Formula & Symmetry & Theory & Result \\
\hline
CrAl & P4/nmm & PBEsol & elastic tensor component C$_{13}$ 119.2 GPa; elastic tensor component C$_{33}$ 216.1 GPa; elastic tensor component C$_{44}$ 140.9 GPa; Poisson's ratio from the Hill-averaged bulk and shear moduli 0.234; polycrystalline P-wave velocity 7.779 km/s; polycrystalline shear wave velocity 4.585 km/s \\
SrCaFePbO$_6$ & F-43m & PBEsol & power reflection coefficient at 589 nm 37.98 %; n(589 nm) 2.582; k (589 nm) 1.955; n(193 nm) 1.917; k (193 nm) 1.362 \\